Simulation summary

Calculations on (tert-butyl)phosphine adsorbed on clean (100) surface of Si$_{0.5}$Ge$_{0.5}$ with p(2×2) ordering of buckled dimers (simulation cell cross-section 1.22 nm²) with rev-vdW-DF2//r2SCAN+rVV10 (remark: not checked against measurements; one random arrangement of the alloy) yield a molecular ΔE$_{ads}$ (negative for binding) of -1.52 eV. With LAK with a full core hole on r2SCAN geometries, we obtain for the mean spectrum of 8 random O atoms in amorphous oxide with a metal composition of In:Ga:Zn = 4:2:3 (undefected host, quenched structure no. 4, broadening width 1 eV, energies corrected to reproduce the experimental peak in ZnO) (remark: not checked against measurements; a learned potential made the glass) an O K-edge XAS cross section at the maximum of the sole peak of 0.82 Mb. With PBE0-D3(BJ) on r2SCAN+rVV10 geometries, we obtain for one HF molecule in amorphous SiBCN with 8 at.% H (Si$_{28}$B$_{24}$N$_{54}$C$_8$H$_{10}$ model) (remark: not checked against measurements; the glass is a bond-switching model; for the intact gas, which may also react with the glass; may be too low, as a cell with no path isn't counted; in some cells the gas reacts beyond the saddle) a permeation energy barrier ΔE$_{perm}$ (top of the easiest pathway through the glass, with the free gas as zero), median value for 3 cells of -0.09 eV and a migration barrier from the lowest-energy site to the highest saddle point on the most favorable path through the glass, median across 3 simulation cells of 0.69 eV. With optB88-vdW//r2SCAN+rVV10, we obtain for the reaction Ru(C6H6)(chd) → Ru(C6H6)* + chd (with further changes of bonds; Ru(C6H6)(chd) = (benzene)(1,3-cyclohexadiene)ruthenium) on non-crystalline Al$_2$O$_3$ with 7.2 surface OH groups per square nanometer (simulation cell cross-section 1.11 nm²) (remark: not checked against measurements; one patch of a glass that a learned potential made; other bonds change too; the slab has a lower form) a ΔE, separated reactants → adsorbed products of -0.69 eV, an overall reaction energy, separated reactants to separated products of -0.03 eV and an energy cost of desorbing the volatile by-product of 0.65 eV. With HISS, we obtain for Cl occupying the oxygen site in amorphous 5:1:6 In-Ga-Zn oxide (where the host O had bonds of 1.84 Å to Ga and 2.06 and 2.16 Å to In, Fermi level at the bottom of the conduction band, with respect to 1/2 Cl$_2$ and 1/2 O$_2$) (remark: a learned potential made the glass; not checked against measurements; one site in one model; the ion has left its site, so it's more like an interstitial near a neutral vacancy) an energy of formation for charge state -1 of 2.97 eV. With HSE06-D3(BJ)//r2SCAN+rVV10, we obtain for the etch step (*Si)2(*SiH)SiH + Br2(g) → (*Si)2SiHBr + *SiHBr (Br2 breaking the Si-Si dimer bond) on Si(100)-(2×1), with one H on each dimer atom (1.18 nm² cell) (remark: not checked against measurements) an initial-state adsorption energy E$_{ads}$ (negative values indicate binding) of -0.43 eV and a ΔE$_{rxn}$ (separated reactants → product) of -2.76 eV. With HSE06 (relaxed in HSE06) + transition-state theory with r2SCAN prefactors, we obtain for an O vacancy in amorphous Ga-Zn oxide (Ga:Zn = 1:2) (156-atom sample no. 1) (remark: a learned potential made the glass; not checked against measurements) an activation energy for defect diffusion (charge +2, 100–400 °C) of 1.45 eV and a log10 of the diffusion pre-exponential factor D$_0$ in cm²/s, charge state +2, 100 to 400 °C of -1.4. With HSE06 on r2SCAN geometries, we obtain for an O atom (bonded to 2 Ga and 2 Zn; 2.74 Å from the defect) at an O vacancy (charge 0; the missing O was bonded to 1 In, 1 Ga and 2 Zn; nearest metals Ga at 1.7 Å, Zn at 1.7 Å, Zn at 1.9 Å, In at 2.8 Å and Ga at 3.5 Å) in amorphous oxide with a metal composition of In:Ga:Zn = 1:3:6 (remark: such values missed their lab check; a learned potential made the glass; the sign means little, as η is near 1) an electric quadrupole coupling constant C_Q of the O-17 nucleus of -2.66 MHz. Calculations on a Pca2_1 HfO$_2$ (011) slab in vacuum (3 cation layers) (polar axis along c, clean surfaces, labeled by the as-cut polarization) with r2SCAN+rVV10 (remark: not checked against measurements; the film left that phase as it relaxed, and what it became depends on the search) yield an ECN of cation layer 1 from the P+ surface of 4.7, an ECN of cation layer 2 from the P+ surface of 5.4 and an ECN of cation layer 3 from the P+ surface of 4.9. With HSE06 on r2SCAN geometries, we obtain for an O atom (bonded to 1 In, 1 Ga and 1 Zn; to 2 In, 1 Ga and 1 Zn without the defect; 2.54 Å from the defect) at an O vacancy holding one H (charge -1; as H on metal; the missing O was bonded to 3 In and 1 Zn; nearest metals Zn at 1.6 Å, In at 2.0 Å, In at 2.3 Å, In at 2.5 Å and Ga at 3.6 Å) in am-InGaZnO$_4$ (remark: such values missed their lab check; a learned potential made the glass; metals trap two of the electrons, and in HSE06 such forms are almost never as stable as charge +1) an electric quadrupole coupling constant C_Q of the O-17 nucleus of 4.87 MHz. With HSE06 on r2SCAN geometries, we obtain for a Zn atom (bonded to 4 O; 3.91 Å from the defect) at an O vacancy holding one H (charge -1; as H on metal; the missing O was bonded to 1 In, 2 Ga and 1 Zn; nearest metals Ga at 1.3 Å, In at 1.7 Å, Zn at 2.7 Å, Ga at 3.1 Å and Zn at 3.3 Å) in amorphous oxide with a metal composition of In:Ga:Zn = 2:1:3 (remark: such values missed their lab check; a learned potential made the glass; metals trap two of the electrons, and in HSE06 such forms are almost never as stable as charge +1) a ⁶⁷Zn quadrupolar coupling constant C_Q of 38.8 MHz. Calculations on the gas-phase reaction Hf(OEt)4 + H2S → Hf(OEt)3(SH) + EtOH with r2SCAN-D4//PBE0-D3(BJ) (remark: not checked against measurements; the saddle lies below the separated products; the barrier from the reactants' complex may be much higher) yield an enthalpy of activation, ΔH‡, at T = 298 K for a single step, with separated reactants as the zero of enthalpy of -4.4 kJ/mol. Calculations on the gas-phase electron-impact dissociative ionization e + TaCl$_2$Br$_2$ → TaClBr$_2$⁺ + Cl + 2e with PBE0-D3(BJ)//ωB97X-D3(BJ) (remark: not checked against measurements) yield an E$_{th}$ (thermochemical, 0 K) of 11.78 eV. Calculations on the 11 non-hydroxyl O atoms (those within 4 Å of the defect) at interstitial H (charge +1; as a hydroxyl; nearest metals In at 2.5 Å, In at 2.6 Å, In at 2.9 Å, In at 3.2 Å and Zn at 3.2 Å) in amorphous ternary oxide containing indium and zinc in a mole ratio of 1 to 1 with r2SCAN (remark: not checked against measurements; a learned potential made the glass; includes a lasting rearrangement of the glass; without the cell's charged background, about 0.2 eV higher per unit of positive charge) yield an initial-state contribution to the mean oxygen 1s binding-energy shift from the same atoms in the absence of the defect of -0.03 eV. Calculations on the gas-phase insertion pathway from ZnCl$_2$ + SiCl$_2$ to Zn(SiCl$_3$)Cl with r2SCAN-D4//ωB97X-D3(BJ) yield a ΔH of reaction at 298 K of -159.0 kJ/mol. With transition-state theory on rev-vdW-DF2//r2SCAN+rVV10, we obtain for the reaction [C5H14NSi]* + Hf(OiPr)4 → OiPr* + [C5H14NSi]Hf(OiPr)3* (Hf(OiPr)4 = tetraisopropoxohafnium) at a full inhibitor layer of (dimethylamino)trimethylsilane (bound by SiMe3(NMe2) → SiC5H14N* + ½ H2; 1.9 per nm²) on bare Ru(0001) (1.57 nm² cell, gas at 10 Pa) (remark: not checked against measurements; an unconfirmed saddle; with estimated vibrations) a base-10 logarithm of the unimolecular rate constant from the adsorbed state in s⁻¹ at 250 °C of -4.2.